Computed values

PET-OMat-S (machine-learned potential) gives trigonal ZnMg$_{5}$O$_{6}$ (No. 164) (ε$_{biax}$ = +1.5% in the (0001) plane) a volume of 10.0 Å³ per atom.

MACE-MPA-0 (machine-learned potential) gives tetragonal Pb$_{3}$PtBa (No. 107) a volume of 31.1 Å³ per atom.

SCAN+rVV10 predicts that rhombohedral InScSb$_{2}$Te$_{6}$ (No. 160) has a volume of 31.8 Å³ per atom.

DFT (PBEsol) predicts that orthorhombic AlMg$_{2}$In$_{3}$Y$_{3}$La$_{3}$ (No. 44) has a volume of 27.2 Å³ per atom.

DFT (PBEsol) gives tetragonal BiAu$_{2}$CuSe$_{4}$ (No. 121) a volume of 25.5 Å³ per atom.

HSE03 gives triclinic Zn$_{2}$Au$_{8}$ScHf (No. 2) a volume of 17.6 Å³ per atom.

DFT-LDA predicts that tetragonal PtTi$_{2}$ (No. 139) has a volume of 15.1 Å³ per atom.

DFT (PBEsol) predicts that tetragonal LaCaBa$_{10}$ (No. 139) has a volume of 53.7 Å³ per atom.